| crystal | system | theory | remark | result |
|---|---|---|---|---|
| OH⁻-induced Ge–Ge cleavage of GeH2(GeH3)-GeH3 in water (cluster model for Ge) | no explicit water beyond the model, etchant concentration 1 mol·L⁻¹, associative mechanism | ωB97M-V/SMD//B3LYP-D4 | this method missed its lab check; with so few waters the separated reactants lie too high, so the etchant seems too reactive | electronic energy of the reactant complex relative to the separated reactants -7.3 kJ/mol; electronic energy of the first transition state relative to the separated reactants (Ge-O forms) 15.0 kJ/mol; electronic energy of the first intermediate relative to the separated reactants (adduct) 10.8 kJ/mol; electronic energy of the second transition state relative to the separated reactants (Ge-Ge breaks) 40.7 kJ/mol; electronic energy of the second intermediate relative to the separated reactants (with the bond broken and a new group on the center) -3.2 kJ/mol; electronic energy of the third transition state relative to the separated reactants (H transfer) 53.8 kJ/mol |
| aqueous-phase oxidation of Si(SiH3)(OH)2-SiH3 (a model cluster for silicon) by HO2⁻ at the Si-Si bond | additional explicit waters: none, etchant: 1 mol/L, oxidation mechanism: stepwise | ωB97M-V/SMD//B3LYP-D4 | this method missed its lab check; with so few waters the separated reactants lie too high, so the etchant seems too reactive | electronic energy of the reactant complex relative to the separated reactants -73.4 kJ/mol; electronic energy of the first transition state relative to the separated reactants (Si-O forms and H transfer) -55.0 kJ/mol; electronic energy of the intermediate relative to the separated reactants (adduct) -84.4 kJ/mol; electronic energy of the second transition state relative to the separated reactants (Si-O forms, Si-Si breaks and O-O breaks) -63.7 kJ/mol; electronic energy of the product complex relative to the separated reactants -625.7 kJ/mol |
| the aqueous cleavage of the Si-O bond of SiF-O at a corner of the cage Si4O6, whose other corners bear H (a cluster model of SiO2) by water (helped by H3PO4) | 3 further explicit waters, etchant at 1 mol/L, associative path | ωB97M-V/SMD//B3LYP-D4 | this method missed its lab check | electronic energy of the reactant complex relative to the separated reactants -32.8 kJ/mol; electronic energy of the first transition state relative to the separated reactants (Si-O forms) -24.7 kJ/mol; electronic energy of the first intermediate relative to the separated reactants (adduct) -41.2 kJ/mol; electronic energy of the second transition state relative to the separated reactants (2 H transfers) -19.0 kJ/mol; electronic energy of the second intermediate relative to the separated reactants (adduct) -39.9 kJ/mol; electronic energy of the third transition state relative to the separated reactants (Si-O breaks and H transfer) -26.8 kJ/mol |
| aqueous-phase reaction of H2O with Ge(GeH3)(OH)2-GeH3 (Ge cluster model) that breaks the Ge-Ge bond | no extra explicit waters, [etchant] = 1 mol/L, direct path with no adduct formed | ωB97M-V/SMD//B3LYP-D4 | this method missed its lab check | electronic energy of the reactant complex relative to the separated reactants -18.2 kJ/mol; electronic energy of the transition state relative to the separated reactants (Ge-O forms, Ge-Ge breaks and H transfer) 134.3 kJ/mol; electronic energy of the product complex relative to the separated reactants -22.6 kJ/mol |
| SiO2 etching by aqueous OH⁻ plus N(CH3)4⁺ (cluster Si(OSiH3)(OH)F-OSiH3, Si-O bond broken) | 3 extra explicit H2O, [preassociated etchant] = 1 M, associative mechanism | ωB97M-V/SMD//B3LYP-D4 | this method missed its lab check | electronic energy of the reactant complex relative to the separated reactants -103.5 kJ/mol; electronic energy of the first transition state relative to the separated reactants (Si-O forms and 2 H transfers) -56.3 kJ/mol; electronic energy of the intermediate relative to the separated reactants (adduct) -118.4 kJ/mol; electronic energy of the second transition state relative to the separated reactants (Si-O breaks) -78.2 kJ/mol; electronic energy of the product complex relative to the separated reactants -105.0 kJ/mol |
| wet-etch step in which aqueous NH2O⁻ breaks the Ge-Si bond of the SiGe cluster model GeH(SiH3)2-SiH3 | direct reaction in 1 M etchant without forming an adduct, 3 extra explicit solvent waters | ωB97M-V/SMD//B3LYP-D4 | this method missed its lab check | electronic energy of the reactant complex relative to the separated reactants -34.5 kJ/mol; electronic energy of the intermediate relative to the separated reactants (with the bond broken and a new group on the center) 55.3 kJ/mol; electronic energy of the second transition state relative to the separated reactants (Ge-O forms and H transfer) 88.1 kJ/mol; electronic energy of the product complex relative to the separated reactants -20.7 kJ/mol |
| OH⁻-induced Si–Si cleavage of SiF3-Si(OH)3 in water (cluster model for Si) | associative attack at 1 molar etchant, with 3 more water molecules included explicitly | ωB97M-V/SMD//B3LYP-D4 | this method missed its lab check | electronic energy of the reactant complex relative to the separated reactants -110.1 kJ/mol; electronic energy of the first transition state relative to the separated reactants (Si-O forms and 2 H transfers) -84.9 kJ/mol; electronic energy of the intermediate relative to the separated reactants (adduct) -162.0 kJ/mol; electronic energy of the second transition state relative to the separated reactants (Si-Si breaks and H transfer) -62.7 kJ/mol; electronic energy of the product complex relative to the separated reactants -303.5 kJ/mol |
| Si-Ge bond oxidation in an aqueous medium with ClO⁻ as the oxidant (SiGe represented by a SiH2(OH)-GeH3 cluster) | concerted oxidation with 3 additional explicit waters, etchant concentration 1 mol L⁻¹ | ωB97M-V/SMD//B3LYP-D4 | this method missed its lab check | electronic energy of the reactant complex relative to the separated reactants -45.7 kJ/mol; electronic energy of the transition state relative to the separated reactants (Si-O forms, Ge-O forms, Si-Ge breaks and O-Cl breaks) -36.3 kJ/mol; electronic energy of the product complex relative to the separated reactants -503.3 kJ/mol |
| aqueous oxidation of the Si-P bond of SiH2(OH)-PH2 (a cluster model of phosphorus-doped silicon) by H2O2 with F⁻ | multi-step oxidation pathway, 3 extra explicit waters, 1 mol L⁻¹ pre-associated etchant | ωB97M-V/SMD//B3LYP-D4 | this method missed its lab check | electronic energy of the reactant complex relative to the separated reactants -41.2 kJ/mol; electronic energy of the first transition state relative to the separated reactants (Si-O forms and H transfer) 5.1 kJ/mol; electronic energy of the intermediate relative to the separated reactants (adduct) 3.1 kJ/mol; electronic energy of the second transition state relative to the separated reactants (P-O forms, Si-P breaks, O-O breaks and 2 H transfers) 36.0 kJ/mol; electronic energy of the product complex relative to the separated reactants -457.3 kJ/mol |
| wet-etch step in which aqueous HF2⁻ breaks the Ge-Si bond of the SiGe cluster model GeH2(SiH3)-SiH3 | no extra explicit waters, [etchant] = 1 mol/L, direct path with no adduct formed | ωB97M-V/SMD//B3LYP-D4 | this method missed its lab check; with so few waters the separated reactants lie too high, so the etchant seems too reactive | electronic energy of the reactant complex relative to the separated reactants -12.1 kJ/mol; electronic energy of the transition state relative to the separated reactants (2 Ge-F bonds form, Ge-Si breaks and H transfer) 114.3 kJ/mol; electronic energy of the product complex relative to the separated reactants -20.8 kJ/mol |
| Ge-Se bond breaking by acid hydrolysis (H3O⁺, aqueous) in the GeH2(OH)-SeGeH3 cluster model of GeSe | associative attack at 1 molar etchant, with 3 more water molecules included explicitly | ωB97M-V/SMD//B3LYP-D4 | this method missed its lab check; probably too high, as the hydronium must stay beside the bond | electronic energy of the reactant complex relative to the separated reactants -42.5 kJ/mol; electronic energy of the first transition state relative to the separated reactants (4 H transfers) 36.5 kJ/mol; electronic energy of the first intermediate relative to the separated reactants (with the bond whole) 37.9 kJ/mol; electronic energy of the second intermediate relative to the separated reactants (adduct) 14.5 kJ/mol; electronic energy of the third transition state relative to the separated reactants (Ge-Se breaks and H transfer) 15.0 kJ/mol; electronic energy of the product complex relative to the separated reactants -6.5 kJ/mol |
| F⁻ attack on a SiH2(GeH3)-GeH3 cluster representing SiGe with Si–Ge bond rupture in aqueous medium | associative attack at 1 molar etchant, with 4 more water molecules included explicitly | ωB97M-V/SMD//B3LYP-D4 | this method missed its lab check | electronic energy of the reactant complex relative to the separated reactants -25.2 kJ/mol; electronic energy of the first transition state relative to the separated reactants (Si-F forms) -4.1 kJ/mol; electronic energy of the first intermediate relative to the separated reactants (adduct) -15.9 kJ/mol; electronic energy of the second intermediate relative to the separated reactants (with the bond broken and a new group on the center) 6.6 kJ/mol; electronic energy of the third intermediate relative to the separated reactants (with the bond broken and a new group on the center) 6.0 kJ/mol; electronic energy of the fourth transition state relative to the separated reactants (H transfer) 32.1 kJ/mol |
| hydrolysis of the Si–O bond in the SiO2 cluster model Si(OSiH3)(OH)2-OSiH3 by H2O in aqueous solution | cluster-continuum, 1 added explicit waters, pure H2O, addition–elimination via an adduct | ωB97M-V/SMD//B3LYP-D4 | this method missed its lab check | electronic energy of the reactant complex relative to the separated reactants -36.4 kJ/mol; electronic energy of the first transition state relative to the separated reactants (Si-O forms and 2 H transfers) 54.9 kJ/mol; electronic energy of the intermediate relative to the separated reactants (adduct) 23.3 kJ/mol; electronic energy of the second transition state relative to the separated reactants (Si-O breaks) 24.5 kJ/mol; electronic energy of the product complex relative to the separated reactants -22.6 kJ/mol |
| Ti-O bond breaking by acid hydrolysis (H3O⁺, aqueous) in the Ti(OH)3-OTi(OH)3 cluster model of TiO2 | hydrolysis in 1 M etchant with 3 extra explicit solvent waters | ωB97M-V/SMD//B3LYP-D4 | this method missed its lab check; includes the metal's uptake of water; the metal may hold too few waters; forms with a further bridge, which can be much lower, were left out | electronic energy of the reactant complex relative to the separated reactants -102.1 kJ/mol; electronic energy of the transition state relative to the separated reactants (Ti-O breaks) -66.0 kJ/mol; electronic energy of the product complex relative to the separated reactants -75.1 kJ/mol |
| the aqueous cleavage of the Mo-O bond of MoO2(OH)-OMoO2OH (a cluster model of MoO3) by HF2⁻ | 4 further explicit waters, etchant at 1 mol/L, a path on which the metal first binds the new group | ωB97M-V/SMD//B3LYP-D4 | this method missed its lab check; includes the metal's uptake of water; the metal may hold too few waters; forms with a further bridge, which can be much lower, were left out | electronic energy of the reactant complex relative to the separated reactants -85.8 kJ/mol; electronic energy of the first transition state relative to the separated reactants (Mo-F forms) -78.2 kJ/mol; electronic energy of the first intermediate relative to the separated reactants (with the bond whole and a new group other than water on the metal) -119.1 kJ/mol; electronic energy of the second transition state relative to the separated reactants (Mo-F forms and H transfer) -92.6 kJ/mol; electronic energy of the second intermediate relative to the separated reactants (with the bond whole and a new group other than water on the metal) -130.2 kJ/mol; electronic energy of the third transition state relative to the separated reactants (H transfer) -107.4 kJ/mol |
| the aqueous cleavage of the Si-O bond of Si(OH)3-OPO(OH)2 (a cluster model of phosphosilicate glass) by OH⁻ with N(CH3)4⁺ | 3 further explicit waters, etchant at 1 mol/L, its parts already together, associative path | ωB97M-V/SMD//B3LYP-D4 | this method missed its lab check | electronic energy of the reactant complex relative to the separated reactants -184.7 kJ/mol; electronic energy of the first transition state relative to the separated reactants (Si-O forms and H transfer) -127.9 kJ/mol; electronic energy of the intermediate relative to the separated reactants (adduct) -148.2 kJ/mol; electronic energy of the second transition state relative to the separated reactants (Si-O breaks) -143.1 kJ/mol; electronic energy of the product complex relative to the separated reactants -178.9 kJ/mol |